1. Si–C bond cleavage in the SiC or SiCO cluster model Si(CH2SiH3)2F-CH2SiH3 by HF2⁻ in aqueous solution, with 3 extra explicit water molecules and 1 M etchant, via an associative route other than the lowest route identified: ωB97M-V/C-PCM//B3LYP-D4 (remark: this method missed its lab check) Gibbs free energy barrier at 25 °C (largest rise from the reactants or any preceding minimum) 164.9 kJ/mol
2. gas-phase abstraction Ru(EtCp)(dmpd) + CH3 → Ru(cyclo[C(CHCH3)CHCHCHCH])(dmpd) + CH4, dmpd: 2,4-dimethylpentadienyl: transition-state theory with Eckart tunneling on PBE0-D3(BJ)//ωB97X-D3(BJ) (remark: not checked against measurements) log10(k_∞/cm³ molecule⁻¹ s⁻¹) at 100 °C -16.4, log10(k_∞/cm³ molecule⁻¹ s⁻¹) at 200 °C -15.8, log10(k_∞/cm³ molecule⁻¹ s⁻¹) at 300 °C -15.4, log10(k_∞/cm³ molecule⁻¹ s⁻¹) at 400 °C -15.0